First-principles data

Formula & Case & Theory & Remark & Core-level Hf 4f7/2 binding-energy shift (relative to the substrate's own line) [eV] & Initial-state part of the Hf 4f7/2 shift (relative to the substrate's own line) [eV] & Final-state (screening) part of the Hf 4f7/2 shift (relative to the substrate's own line) [eV] \\
\hline
fluorinated monoclinic HfO2(-111) surface (18.3 F/nm²) & surface Hf atom (bonded to 4 F and 4 O; 2.2 Å below the adsorbate-free surface's top heavy atom) beside intact adsorbed RuO4, at a coverage of 0.76/nm² & r2SCAN ΔSCF on r2SCAN+rVV10 geometries & its lab check passed, but had no case like this; the surface is metastable, as it has a lower form; a bond of the surface opens; less sure for a transition metal in a compound & 1.04 & 0.74 & 0.30 \\